Computed values

1. a-GaZnO (Ga:Zn = 5:1), O atom (bonded to 3 Ga; 3.92 Å from the defect) at an O vacancy (charge +2; the missing O was bonded to 3 Ga; nearest metals Ga at 2.3 Å, Ga at 2.3 Å, Ga at 2.9 Å, Ga at 3.0 Å and Zn at 3.3 Å): r2SCAN (remark: such values missed their lab check; a learned potential made the glass; includes a lasting rearrangement of the glass) oxygen-17 quadrupolar coupling C_Q 5.78 MHz, EFG tensor asymmetry 0.76
2. aqueous Si-Si bond cleavage of Si(OH)F-Si by HF2⁻ plus NH4⁺, ten-atom silicon cage capped with H, edge site, as on the (100) face (cluster model), 3 further explicit waters, etchant at 1 mol/L, its parts already together, associative path: ωB97M-V/SMD//B3LYP-D4 (remark: this method missed its lab check) ΔE_el(separated reactants → product complex) -178.2 kJ/mol
3. rutile SnO2, substitutional cadmium on the tin site, charge 0, spin 1, about D2h symmetry, nucleus: Sn with 6 O at 2.06 Å, 3.72 Å from the atom with the most spin, mean of 4 alike: DD-PBE0 on HSE06 geometries (remark: the isotropic part lacks core polarization) isotropic ¹¹⁹Sn hyperfine coupling constant A_iso 9.20 MHz, ¹¹⁹Sn dipolar hyperfine coupling T (A∥ = a_iso + 2T) -0.25 MHz
4. reaction Ru(Cp)* → Ru* + (Cp)* on Al/Ru-terminated RuAl(110): harmonic transition-state theory on optB88-vdW//rev-vdW-DF2 (remark: the same calculation in rev-vdW-DF2 missed its lab check on barriers; a much lower path may exist; DFT didn't follow the whole path) log10 k_fwd (s⁻¹) at 200 °C -3.3, log10 k_fwd (s⁻¹) at 300 °C -0.6, log10 k_fwd (s⁻¹) at 400 °C 1.3, log10(k_rev/s⁻¹) at 300 °C, per site at unit coverages 8.4
5. the aqueous cleavage of the Si-N bond of Si(OH)3-NH2 (a cluster model of silicon nitride) by HF, 2 further explicit waters, etchant at 1 mol/L, associative path: DLPNO-CCSD(T)/CBS//B3LYP-D4 plus ωB97M-V/SMD solvation (remark: this method missed its lab check; ωB97M-V's Si-N barriers are far below those from measured etch rates) largest free energy barrier at 25 °C measured from the reactants or any preceding minimum 26.9 kJ/mol, log10 of the reaction rate per bond in 1/s from the Eyring equation at 25 °C with 1 M etchant 8.1
6. clean (010)-oriented NiSi surface (Pnma convention, b shorter than a and c), Ni atom (bonded to 4 C, and to Si and 2 Ni of the surface) of intact adsorbed Ni(CO)4, coverage 0.89 per nm²: r2SCAN ΔSCF on r2SCAN+rVV10 geometries (remark: not checked against measurements; the thin slab distorts; the surface is metastable, as it has a lower form; partly dissociated, with a bond stretched by over 18%; at best metastable, as a reacted form is lower; less sure for a transition metal in a compound) XPS chemical shift of Ni 2p3/2 vs. Ni bonded to 4 C in Ni(CO)4(g) (adsorbate-free surface work function added) -3.04 eV, initial-state Ni 2p3/2 binding energy shift (vs. Ni bound to 4 C in gaseous Ni(CO)4, work function of the adsorbate-free surface added) -0.56 eV, final-state (FS) term of the Ni 2p3/2 CLS (ref. Ni bound to 4 C in Ni(CO)4 gas, adsorbate-free surface WF added) -2.48 eV
7. amorphous In-Ga-Zn oxide (In:Ga:Zn = 5:1:6), Ga atom (neighbours O at 1.84, 2.01, 2.04 and 2.07 Å; H at 1.68 Å; nearest metal Zn at 2.80 Å; 1.68 Å from the defect) at an O vacancy holding two H (charge +2; as one H on metal and a hydroxyl; the missing O was bonded to 2 In and 1 Ga; nearest metals Ga at 1.8 Å, In at 2.3 Å, In at 2.4 Å, Zn at 3.4 Å and Zn at 3.7 Å): r2SCAN (remark: not checked against measurements; a learned potential made the glass; without the cell's charged background, about 0.2 eV higher per unit of positive charge; with the core hole its sign may differ) initial-state chemical shift of the Ga 1s binding energy from its mean in the defect-free film 0.45 eV, defect-induced initial-state shift in the Ga 1s binding energy of the same atom 0.23 eV
8. GaAs (F-43m) with Hf on 3.12% of the Ga sites (6.9×10²⁰ cm⁻³), periodic array of neutral dopants, at the undoped r2SCAN lattice, no spin-orbit coupling: r2SCAN (remark: not checked against measurements; dopant states pin the Fermi level, so the carrier count is an estimate) band center of the minority-spin Hf d impurity band in the conduction band relative to E_VBM 1.94 eV, lower edge of the minority-spin Hf d resonance in the conduction band relative to the valence band maximum 1.69 eV, E_top of the minority-spin Hf d conduction-band level − E_VBM 2.34 eV, electron occupancy of the spin-down (minority) Hf d level in the conduction band 0.0 %, Hf projection of the minority-spin Hf d-like band in the CB 42 %
9. reaction SiH3CH3* → CH3* + SiH3* on Si-terminated CoSi2(111) precovered with 2.7 Me-amd per nm², 1.49 nm² cell, Me-amd: N,N'-dimethylacetamidinate: rev-vdW-DF2 (remark: this method missed its lab check on clean surfaces' barriers; the layer has a lower arrangement that the search missed; counts from the reactant's rearranged layer; the top may be too high, as its layer is in a higher form than the reactant's; the barrier may be too low, as DFT didn't follow the whole path) transition-state level on the energy profile, with the gas-phase reactant as zero 1.63 eV
10. Ir [Fm-3m], step along [1-10] on the (110) surface, unreconstructed, one layer high: RPBE on rescaled PBEsol geometries (remark: the same calculation in r2SCAN+rVV10 missed its lab check; not converged with the slab's thickness or the k-mesh; the unreconstructed terrace may be unstable against steps) formation energy per unit step length extrapolated to the non-interacting step limit from terrace widths between 5.8 and 13.4 Å -48.9 meV/Å
11. alpha-quartz SiO2, sulfur-vacancy pair (S_O–Va_Si), in its lowest form at each charge: DD-r2SCAN (remark: not checked against measurements) ε(0/-2) − E_v 7.18 eV
12. an α-In2Se3-type monolayer of AlGaS2Se (S-Al-Se-Ga-S from the bottom), relaxed from a polar start, fourfold metal below and sixfold above: r2SCAN (remark: not checked against measurements; another form is lower than the polar one) valence band maximum with respect to the top-surface vacuum level -6.487 eV, conduction-band minimum (CBM) measured from the upper-surface vacuum level -5.138 eV
13. a-InZnO (In:Zn = 5:1), In atom (bonded to 6 O; 3.06 Å from the defect) at interstitial H (charge -1; as H on metal; nearest metals In at 1.9 Å, In at 2.0 Å, In at 2.9 Å, In at 3.1 Å and In at 3.3 Å): LAK on r2SCAN geometries (remark: such values missed their lab check, which had only other elements; a learned potential made the glass; usually not the lowest form at this charge; includes a lasting rearrangement of the glass) ¹¹⁵In C_Q 147 MHz
14. the reaction NiCl2* → NiCl* + Cl* on Ni-terminated δ-Ni2Si(100) (axes b < a < c) precovered with 22.9 Ni per nm², 1.05 nm² cell: harmonic transition-state theory on optB88-vdW//rev-vdW-DF2 (remark: the same calculation in rev-vdW-DF2 missed its lab check on clean surfaces' barriers; no saddle was found on the path) log10(k_rev/s⁻¹) at 300 °C, per site at unit coverages 11.5, common logarithm of the reaction probability per molecule striking the surface from the gas at 300 °C 0.0
15. single Cl-for-O substitution in an amorphous oxide with cation composition In:Ga:Zn = 2:1:1, at an O site originally bonded to In at 2.02 Å, In at 2.06 Å, In at 2.12 Å: DD-PBE0 (remark: a learned potential made the glass; not checked against measurements; one site in one model) reaction energy for filling the oxygen vacancy with ½Cl2 (charge state 0 → +1, Fermi level at the CBM, negative if favorable) -0.47 eV
16. amorphous In-Ga-Zn oxide (In:Ga:Zn = 1:2:1), random atom, defect-free: LAK ΔSCF on r2SCAN geometries (remark: not checked against measurements; a learned potential made the glass) O 1s core-level shift (CLS) from the mean O 1s binding energy of the defect-free film, averaged over the 7 sites with 2 In and 1 Ga nearest neighbours -0.37 eV, average O 1s binding energy shift of the 6 O atoms coordinated by 2 In, 1 Ga and 1 Zn, with respect to the O average in the defect-free film -0.19 eV, O 1s core-level shift (CLS) from the mean O 1s binding energy of the defect-free film, averaged over the 14 sites with 1 In and 2 Ga nearest neighbours 0.05 eV, average O 1s binding energy shift of the 4 O atoms coordinated by 1 In, 2 Ga and 1 Zn, with respect to the O average in the defect-free film 0.34 eV, average O 1s binding energy shift of the 8 O atoms coordinated by 1 In, 1 Ga and 1 Zn, with respect to the O average in the defect-free film -0.22 eV, average O 1s binding energy shift of the 4 O atoms coordinated by 1 In, 1 Ga and 2 Zn, with respect to the O average in the defect-free film -0.05 eV
17. amorphous multicomponent oxide with In, Ga and Zn cations in a mole ratio of 10:1:1, O atom (neighbours In at 2.04 Å (which has 6 O), In at 2.12 Å (6 O), In at 2.13 Å (6 O); 3.47 Å from the defect) at an O vacancy holding one H (charge +1; as H on metal; the missing O was bonded to 4 In; nearest metals In at 2.0 Å, In at 2.5 Å, In at 2.6 Å, In at 3.4 Å and In at 4.2 Å): r2SCAN ΔSCF (remark: not checked against measurements; a learned potential made the glass; without the cell's charged background, about 0.2 eV higher per unit of positive charge) ΔBE(O 1s) relative to the O mean in the defect-free film -0.46 eV
18. 4H-SiC, nitrogen-vacancy pair (N_C–Va_C), on the hexagonal site of C and the quasi-cubic site of C, net spin 0 μB at charge +3 and 1 μB at charge +2, in a metastable form at charge +2: HISS (remark: the pair isn't bound at some charges; such values missed their lab check) Franck–Condon relaxation energy in charge state +3 after a vertical transition from charge state +2 0.68 eV, Huang-Rhys parameter for charge state +3, from the relaxed geometry of charge state +2 16, effective harmonic phonon energy of the q = +3 potential energy curve in the +3/+2 configuration coordinate diagram 39 meV, Franck–Condon relaxation energy in charge state +2 after a vertical transition from charge state +3 0.62 eV, Huang-Rhys parameter for charge state +2, from the relaxed geometry of charge state +3 14, effective harmonic phonon energy of the q = +2 potential energy curve in the +3/+2 configuration coordinate diagram 40 meV
19. gas-phase ion-pair formation e⁻ + Y(NMe2)2(OH) → Y(NMe2)(OH)⁺ + NMe2⁻ + e⁻: r2SCAN-D4//ωB97X-D3(BJ) (remark: not checked against measurements) 0 K thermochemical threshold energy 8.14 eV
20. bixbyite-structure Y2O3(111) after fluorination, 9.3 F·nm⁻², etch step *YF2 + *O + HF(g) + H2O(g) → *YF2-F + *O-H + H2O(g) (HF splitting its H-F bond over YF2 and O, with H2O as the proton's relay), at a site with one Y that starts bonded to O at 2.20, O at 2.22, O at 2.28, O at 2.33, F at 2.29 and F at 2.38 Å, 1.94 nm² cell: RPBE//r2SCAN+rVV10 (remark: not checked against measurements; the surface has many forms, and lower ones may exist) ΔE_ads of the co-adsorbed reactant pair (negative if favorable) -0.39 eV, energy of reaction for infinitely separated reactants and products -1.00 eV, final-state energy relative to the separated reactants (products still adsorbed) -1.36 eV, desorption energy of the gas-phase product 0.36 eV
21. a-InGaZnO4, reaction Zn-O + H2 → Zn-H + H-O of one molecule with one Zn-O bond, mean over 3 typical bonds: rev-vdW-DF2 on r2SCAN+rVV10 geometries (remark: barely checked against measurements; a learned potential made the glass; probably about 0.2 eV too low, to judge by coupled cluster on molecules; the search is unsure in glasses with a metal; reducing the cations instead may be far more favourable) transition state energy E_TS (referenced to the free gas and pristine glass) 1.60 eV
22. wurtzite AlN [P63mc], Ga on Al's site next to O on N's site, charge 0, spin 1/2, about Cs symmetry, nucleus: N with 3 Al at 1.87 to 1.89 Å and 1 Ga at 1.96 Å, 1.96 Å from the atom with the most spin, mean of 2 alike: r2SCAN on HSE06 geometries (remark: this charge is never the stable one; in a test radical the isotropic part was over 25% off the all-electron value) isotropic ¹⁴N hfcc 26.1 MHz, dipolar hyperfine coupling T of ¹⁴N (A∥ = A_iso + 2T) 2.58 MHz
23. reaction SiH3CH3* → CH3* + SiH3* on Si-terminated PtSi(011) (axes b < a < c) precovered with 17.7 Pt per nm², 1.58 nm² cell: r2SCAN+rVV10//rev-vdW-DF2 (remark: the same calculation in rev-vdW-DF2 missed its lab check on clean surfaces' barriers; only an estimate, as no saddle converged; it binds differently on the clean surface) change in apparent activation energy relative to the clean surface, both measured from the gas phase -0.83 eV
24. a-InGaO (In:Ga = 3:1), In atom (bonded to 6 O; 3.96 Å from the defect) at interstitial H (charge -1; as H on metal; nearest metals In at 1.8 Å, In at 1.9 Å, In at 3.0 Å, In at 3.1 Å and In at 3.1 Å): r2SCAN (remark: not checked against measurements; a learned potential made the glass; usually not the lowest form at this charge; without the cell's charged background, about 0.2 eV higher per unit of positive charge; with the core hole its sign may differ) initial-state chemical shift of the In 1s binding energy from its mean in the defect-free film -0.04 eV, defect-induced initial-state shift in the In 1s binding energy of the same atom -0.10 eV
25. ZnTe (space group F-43m) doped with 2.8×10²⁰ cm⁻³ Cl occupying 1.56% of the Te sublattice, periodic array of neutral dopants, at the undoped r2SCAN+rVV10 lattice, no spin-orbit coupling: LAK on r2SCAN geometries (remark: the same calculation in HSE06 missed its lab check; the band is ill-defined at some k-points; the sampled k-points may miss some valleys) m*_opt (electrons) 0.237 m0, bare free-carrier plasmon energy 1.27 eV
26. a-InZnO (In:Zn = 1:1), O atom (bonded to 2 In and 2 Zn at 1.95 to 2.18 Å), defect-free, quenched sample 6: r2SCAN (remark: such values missed their lab check; a learned potential made the glass) oxygen-17 quadrupolar coupling C_Q 2.31 MHz, EFG tensor asymmetry 0.50
27. a shorted capacitor of wurtzite Al0.67Sc0.33N (0001) between Mo(110) electrodes, 8 cation planes thick, ordered alloy with zigzag chains of the rarer cation, bcc Mo strained to fit the film, single domain, with In in place of all the outermost cations at its top interface, at the bottom electrode: PBEsol with a finer k-mesh on r2SCAN+rVV10 geometries (remark: the same calculation in r2SCAN+rVV10 missed its lab check; an interface reacted; includes any change in the interface's bonding) electron barrier with polarization pointing away from the electrode minus that with it pointing toward the electrode -0.43 eV
28. perovskite SrHfO3 with 1 Ge for Hf in 8 formula units, stress-free, space group P-1, pseudocubic axes a ≤ b ≤ c, single domain at 0 K and fixed strain: PBEsol (remark: the same calculation in r2SCAN+rVV10 missed its lab check; functionals give different space groups) average static permittivity ⟨ε_s⟩ 32.9, static dielectric constant ε_0 in the a direction 33.0, static dielectric constant along b 33.5, c-axis static dielectric constant 32.1
29. fluorinated monoclinic HfO2(-111), with 18.3 F per nm², surface Hf atom (bonded to 5 F and 2 O, and to C of the adsorbate; 0.8 Å below the adsorbate-free surface's top heavy atom) beside intact adsorbed MgCp2, coverage 0.76 per nm²: r2SCAN ΔSCF on r2SCAN+rVV10 geometries (remark: its lab check passed, but had no case like this; the surface is metastable, as it has a lower form; partly dissociated, with a bond stretched by over 18%; a bond of the surface opens; less sure for a transition metal in a compound) initial-state contribution to the Hf 4f7/2 core-level shift relative to the substrate peak 1.33 eV
30. wurtzite GaN [P63mc], Ca on Ga's site next to P on N's site, in its lowest form at each charge: r2SCAN (remark: not checked against measurements) relaxation volume in charge state 0 24.4 Å^3, formation energy sensitivity to equibiaxial tensile strain in the (001) plane for the defect with charge 0, ∂E_form/∂ε -635 meV/%, dE_f/dε (uniaxial stress ∥ [100], tensile ε > 0, q = 0) -215 meV/%
31. non-defective Si-O bond near the SiO2-on-Ge(001) interface, 1.8 Å into the amorphous SiO2 from interface 1, total charge 0, reaction: Si-O + H2 → Si-H + H-O: r2SCAN (remark: one path at one site in one model; may include a change elsewhere in the stack; not checked against measurements) initial-state energy, E_IS, with the lone neutral site and H2 in the gas phase as the energy zero -0.05 eV, transition-state energy relative to the isolated neutral site and gas-phase H2 2.37 eV, E_FS relative to neutral site + H2(g) 1.17 eV
32. solid C7H16BN (SMILES [BH3-][N+]12CCC(CC1)CC2), molecular crystal, space group P213, 4 formula units per primitive cell: PBE0-D4//rev-vdW-DF2 (remark: the same calculation in rev-vdW-DF2 missed its lab check on differences between like compounds) electronic sublimation energy (no vibrational corrections) 84.1 kJ/mol, heat of sublimation at 298 K 78.9 kJ/mol, van der Waals (D4) contribution to the static-lattice sublimation energy 65.1 kJ/mol